DFT results

Q: What does transition-state theory on ωB97M(2)//PBE0-D3(BJ) give for the gas-phase reaction MoI3 + NH3 → MoI2(NH2) + HI (remark: not checked against measurements; the barrier from the reactants' complex may be much higher)?
A: The log10 of the rate per molecule in s⁻¹ under 100 Pa of the co-reactant (200 °C) is -5.2, the log10 of the rate per molecule in s⁻¹ under 100 Pa of the co-reactant (300 °C) is -3.7 and the log10 of the rate per molecule in s⁻¹ under 100 Pa of the co-reactant (400 °C) is -2.6.

Q: What does transition-state theory on r²SCAN-D4//PBE0-D3(BJ) give for the gas-phase reaction Hf(NMe2)4 + H2S → Hf(NMe2)3(SH) + HNMe2 (remark: not checked against measurements; the reactants first form a complex; the barrier from the reactants' complex may be much higher)?
A: The log10 of the rate per molecule in s⁻¹ under 100 Pa of the co-reactant (200 °C) is 3.1, the log10 of the rate per molecule in s⁻¹ under 100 Pa of the co-reactant (300 °C) is 2.9 and the log10 of the rate per molecule in s⁻¹ under 100 Pa of the co-reactant (400 °C) is 2.8.

Q: What does transition-state theory on r²SCAN-D4//PBE0-D3(BJ) give for the gas-phase reaction Rh(allyl)3 + NH3 → Rh(allyl)2(NH2) + propene (remark: not checked against measurements; the barrier from the reactants' complex may be much higher)?
A: The log10 of the rate per molecule in s⁻¹ under 100 Pa of the co-reactant (200 °C) is -11.9, the log10 of the rate per molecule in s⁻¹ under 100 Pa of the co-reactant (300 °C) is -9.4 and the log10 of the rate per molecule in s⁻¹ under 100 Pa of the co-reactant (400 °C) is -7.6.

Q: What does transition-state theory on r²SCAN-D4//PBE0-D3(BJ) give for the gas-phase reaction AlF3 + H2S → AlF2(SH) + HF (remark: not checked against measurements; the saddle lies below the separated products; the barrier from the reactants' complex may be much higher)?
A: The log10 of the rate per molecule in s⁻¹ under 100 Pa of the co-reactant (200 °C) is 0.3, the log10 of the rate per molecule in s⁻¹ under 100 Pa of the co-reactant (300 °C) is 1.5 and the log10 of the rate per molecule in s⁻¹ under 100 Pa of the co-reactant (400 °C) is 2.3.

Q: What does transition-state theory on CCSD(T)//PBE0-D3(BJ) give for the gas-phase reaction SeI2 + H2O → SeI(OH) + HI (remark: not checked against measurements; the barrier from the reactants' complex may be much higher)?
A: The log10 of the rate per molecule in s⁻¹ under 100 Pa of the co-reactant (200 °C) is -12.4, the log10 of the rate per molecule in s⁻¹ under 100 Pa of the co-reactant (300 °C) is -9.8 and the log10 of the rate per molecule in s⁻¹ under 100 Pa of the co-reactant (400 °C) is -7.9.

Task: estimate the transition-state theory on CCSD(T)//PBE0-D3(BJ) result for the gas-phase reaction Se(OiPr)2 + H2O → Se(OH)(OiPr) + iPrOH (remark: not checked against measurements; the barrier from the reactants' complex may be much higher).
Answer: log10 of the rate per molecule in s⁻¹ under 100 Pa of the co-reactant (200 °C) -11.9, log10 of the rate per molecule in s⁻¹ under 100 Pa of the co-reactant (300 °C) -9.4 and log10 of the rate per molecule in s⁻¹ under 100 Pa of the co-reactant (400 °C) -7.7

Q: What does transition-state theory on r²SCAN-D4//PBE0-D3(BJ) give for the gas-phase reaction AlH3 + HF → AlH2F + H2 (remark: not checked against measurements; the reactants first form a complex; the barrier from the reactants' complex may be much higher; at the collision or kT/h limit)?
A: The log10 of the rate per molecule in s⁻¹ under 100 Pa of the co-reactant (200 °C) is 7.0, the log10 of the rate per molecule in s⁻¹ under 100 Pa of the co-reactant (300 °C) is 7.0 and the log10 of the rate per molecule in s⁻¹ under 100 Pa of the co-reactant (400 °C) is 7.0.

Q: What does transition-state theory on PBE0-D3(BJ) give for the gas-phase reaction Hf(OtBu)4 + H2S → Hf(OtBu)3(SH) + tBuOH (remark: not checked against measurements; the saddle lies below the separated products; the barrier from the reactants' complex may be much higher)?
A: The log10 of the rate per molecule in s⁻¹ under 100 Pa of the co-reactant (200 °C) is -0.2, the log10 of the rate per molecule in s⁻¹ under 100 Pa of the co-reactant (300 °C) is -0.1 and the log10 of the rate per molecule in s⁻¹ under 100 Pa of the co-reactant (400 °C) is -0.1.

Task: estimate the transition-state theory on r²SCAN-D4//ωB97M-V result for the gas-phase reaction Ir(acac)(cod) + H2 → IrH(cod) + Hacac (acac: acetylacetonato, cod: 1,5-cyclooctadiene) (remark: not checked against measurements; the saddle lies below the separated products; oxidative addition wasn't searched).
Answer: log10 of the rate per molecule in s⁻¹ under 100 Pa of the co-reactant (200 °C) -9.8, log10 of the rate per molecule in s⁻¹ under 100 Pa of the co-reactant (300 °C) -6.1 and log10 of the rate per molecule in s⁻¹ under 100 Pa of the co-reactant (400 °C) -3.5

Task: estimate the transition-state theory on r²SCAN-D4//PBE0-D3(BJ) result for the gas-phase reaction GeI4 + H2O → GeI3(OH) + HI (remark: not checked against measurements; the barrier from the reactants' complex may be much higher).
Answer: log10 of the rate per molecule in s⁻¹ under 100 Pa of the co-reactant (200 °C) -7.2, log10 of the rate per molecule in s⁻¹ under 100 Pa of the co-reactant (300 °C) -5.4 and log10 of the rate per molecule in s⁻¹ under 100 Pa of the co-reactant (400 °C) -4.2

Task: estimate the transition-state theory on PBE0-D3(BJ) result for the gas-phase reaction Ti(OMe)4 + H2O → Ti(OH)(OMe)3 + MeOH (remark: not checked against measurements; the saddle lies below the separated products; the barrier from the reactants' complex may be much higher).
Answer: log10 of the rate per molecule in s⁻¹ under 100 Pa of the co-reactant (200 °C) 0.6, log10 of the rate per molecule in s⁻¹ under 100 Pa of the co-reactant (300 °C) 0.9 and log10 of the rate per molecule in s⁻¹ under 100 Pa of the co-reactant (400 °C) 1.1

Q: What does transition-state theory on CCSD(T)//PBE0-D3(BJ) give for the gas-phase reaction AlEt3 + NH3 → AlEt2(NH2) + C2H6 (remark: not checked against measurements; the barrier from the reactants' complex may be much higher)?
A: The log10 of the rate per molecule in s⁻¹ under 100 Pa of the co-reactant (200 °C) is 0.5, the log10 of the rate per molecule in s⁻¹ under 100 Pa of the co-reactant (300 °C) is 0.9 and the log10 of the rate per molecule in s⁻¹ under 100 Pa of the co-reactant (400 °C) is 1.2.